[PET-OMAD-S (machine-learned potential)] Ga3Nb4Ta (#15), neutral Nb vacancy, 32-atom cell, from the pure elements: energy of formation = 2.69 eV
[PET-MAD-S 1.6 (machine-learned potential)] Mo8Ta3 (#12) (remark: without LO-TO splitting): ω_max(Γ) = 237 1/cm
[HSE06 hybrid DFT] Au4SrBa, (100)-oriented film, about 7 Å thick ({11-20} on the underlying hexagonal axes), with Ni for the outermost Au: electronic DOS in a window of about ±0.2 eV centered on the Fermi energy = 0.378 states/eV per atom, spin polarization P close to the Fermi level = -21.68 %, highest spin moment of any atom = 0.979 Bohr magnetons
[r2SCAN meta-GGA] 2H delafossite AlCuO2, Mn dopant on a Cu site, 1 in 8: total spin moment per cell = 4 Bohr magnetons, highest spin moment of any atom = 3.549 Bohr magnetons
[MACE-MPA-0 (machine-learned potential)] Ga2InP3 (100) (#5), 5.9 Å film: surface energy per unit area = 0.65 J m⁻²
[TM] GaPt6Ba2Ge (#166), neutral Ga on the Pt site, 30-atom cell, from the pure elements (remark: doubtful: it includes the strain energy of another functional's geometry): energy of formation = 0.20 eV
[PET-MAD-S 1.6+D3(BJ) (machine-learned potential)] YScN2 (R-3m), (10-10) surface, 4.8 Å film: surface energy per unit area = 3.33 J m⁻²
[r2SCAN meta-GGA] Sr2AsCl (11-20) (#166), 6.7 Å film: EA = 2.67 eV
[DFT-LDA] TiMo3C2N2 (P-6m2), neutral Mo vacancy (next to 3 C and 3 N), 32-atom cell, from the pure elements (remark: doubtful: it includes the strain energy of another functional's geometry): energy of formation = 3.52 eV
[HSEsol] Zn2AgSc4Mg (11-20) (#166), 4.8 Å film: work function = 3.81 eV
[WC] PdCs2H2 (#139): computed maximum gap around the Fermi energy = 1.289 eV, computed energy gap between occupied and unoccupied states = 1.289 eV
[r2SCAN meta-GGA] FeSc4Te (010) (#15), 12.1 Å film: electronic DOS in a window of about ±0.2 eV centered on the Fermi energy = 1.058 states/eV per atom